r²SCAN+rVV10 predicts that one Kr atom in hydrogenated amorphous silicon carbide (SiC:H) with 42% H (modelled as Si40C44H60) (at one cell's bottleneck, centred 1.01 Å from the nearest atom of the undisturbed glass, closest contact Kr to H 2.29 Å, at the transition state) (remark: the glass is a bond-switching model) has a krypton partial charge from Bader analysis of 0.00 e, a maximum displacement magnitude among the glass matrix atoms of 1.43 angstrom and a distortion energy of the glass matrix of 1.94 eV.
r²SCAN+rVV10 predicts that one Kr atom in amorphous SiO2 containing one OH for every six silicon atoms (simulated as Si36O75H6) (TS geometry at one supercell's bottleneck, ringed by 12 Si and 12 O atoms and centred 2.28 Å from the nearest atom of the empty host, with a closest Kr–O contact of 2.83 Å) (remark: the glass is a bond-switching model) has a krypton partial charge from Bader analysis of 0.02 e, a maximum displacement magnitude among the glass matrix atoms of 0.95 angstrom and a distortion energy of the glass matrix of 0.40 eV.
r²SCAN+rVV10 predicts that one Kr atom in a-C:H with a hydrogen content of 36 at.% (simulation cell C96H54) (lowest-energy interstitial site of one cell, centre 2.38 Å from the nearest pristine host atom, shortest contact with the host Kr···H 2.60 Å, static configuration) (remark: the glass is a bond-switching model) has a krypton partial charge from Bader analysis of 0.00 e, a maximum displacement magnitude among the glass matrix atoms of 0.27 angstrom and a distortion energy of the glass matrix of 0.07 eV.
r²SCAN+rVV10 predicts that one Kr atom in glassy HfO2 (lowest-energy interstitial site of one cell, centre 2.45 Å from the nearest pristine host atom, shortest contact with the host Kr···O 2.68 Å, static configuration) (remark: a learned potential made the glass) has a krypton partial charge from Bader analysis of 0.01 e, a maximum displacement magnitude among the glass matrix atoms of 0.29 angstrom and a distortion energy of the glass matrix of 0.41 eV.
r²SCAN+rVV10 predicts that one Kr atom in phosphosilicate glass with one P to eight Si (modelled as Si32P4O74) (at one cell's lowest site, centred 3.02 Å from the nearest atom of the undisturbed glass, closest contact Kr to O 3.21 Å, at rest) (remark: the glass is a bond-switching model) has a krypton partial charge from Bader analysis of 0.02 e, a maximum displacement magnitude among the glass matrix atoms of 0.35 angstrom and a distortion energy of the glass matrix of 0.02 eV.
r²SCAN+rVV10 gives one Kr atom in organosilicate glass (SiCOH) with 25% of its bridges as Si-CH2-Si (Si32C16O48H32 model) (lowest-energy interstitial site of one cell, centre 3.05 Å from the nearest pristine host atom, shortest contact with the host Kr···H 3.11 Å, static configuration) (remark: the glass is a bond-switching model) a krypton partial charge from Bader analysis of 0.00 e, a maximum displacement magnitude among the glass matrix atoms of 0.08 angstrom and a distortion energy of the glass matrix of 0.00 eV.
r²SCAN+rVV10 predicts that one Kr atom in glassy HfSiO4 (saddle point at the diffusion bottleneck in one simulation cell, ring of 1 Hf + 5 Si + 6 O, center 1.86 Å from the nearest unperturbed host atom, closest contact d(Kr–O) = 2.58 Å) (remark: a learned potential made the glass) has a krypton partial charge from Bader analysis of 0.01 e, a maximum displacement magnitude among the glass matrix atoms of 0.75 angstrom and a distortion energy of the glass matrix of 1.56 eV.
r²SCAN+rVV10 predicts that one Kr atom in amorphous SiO2 (low density) (TS geometry at one supercell's bottleneck, ringed by 9 Si and 9 O atoms and centred 2.76 Å from the nearest atom of the empty host, with a closest Kr–O contact of 2.98 Å) (remark: the glass is a bond-switching model) has a krypton partial charge from Bader analysis of 0.02 e, a maximum displacement magnitude among the glass matrix atoms of 0.24 angstrom and a distortion energy of the glass matrix of 0.11 eV.